Q: What does r2SCAN give for a (111)-oriented surface of magnesium dihydride (MgH2) (space group #61)?
A: The specific surface energy is 0.57 J m⁻².

Q: What does r2SCAN give for the (100) surface of YAl2N3 (space group Cmc21)?
A: The specific surface energy is 1.71 J m⁻².

Q: What does r2SCAN give for a (001)-oriented surface of magnesium thioaluminate (MgAl2S4) (space group #74)?
A: The specific surface energy is 0.38 J m⁻².

Q: What does r2SCAN give for the (041) surface of NbMoB (space group Cmcm)?
A: The specific surface energy is 3.30 J m⁻².

Q: What does r2SCAN give for the (10-4) surface of Ca3Al2TiSi3O13F2 (space group P-1)?
A: The specific surface energy is 0.90 J m⁻².

Q: What does r²SCAN+rVV10 give for a (010)-oriented surface of Hg2MgTe3 (space group #9)?
A: The specific surface energy is 0.31 J m⁻².

Q: What does r²SCAN+rVV10 give for a (001)-oriented surface of Au5Cr3 (space group #65)?
A: The specific surface energy is 1.66 J m⁻².

Q: What does r²SCAN+rVV10 give for a (11-1)-oriented surface of Bi5Pt2 (space group #15)?
A: The specific surface energy is 0.71 J m⁻².

Task: estimate the r2SCAN result for a (21-31)-oriented surface of AlZr6N (space group #148).
Answer: specific surface energy 1.81 J m⁻²

Q: What does r²SCAN+D4 give for a (10-11)-oriented surface of HfLi2I6 (space group #148)?
A: The specific surface energy is 0.15 J m⁻².

Q: What does r2SCAN give for a (221)-oriented surface of Cu2MgY2 (space group #127)?
A: The specific surface energy is 1.24 J m⁻².

Task: estimate the r2SCAN result for a (331)-oriented surface of Al26ScP27 (space group #216) (remark: may be polar).
Answer: specific surface energy 1.29 J m⁻²